First-principles data

Calculations on a random solid solution of Pb₀.₀₅₇Zn₀.₉₄₃Te (F4̄3m) with DFT-HSE06 yield a calculated band gap Eg of 1.86 eV.